At the r2SCAN+rVV10 level, the point defect Sr_Mg in ordered Mg0.75Cd0.25Te (space group P-43m) (an ordered alloy) (remark: this charge state isn't settled) shows a nearest-neighbour Sr–Te distance, charge state +1 of 3.14 angstrom and a strontium displacement from the lattice site in the +1 charge state of 0.35 angstrom.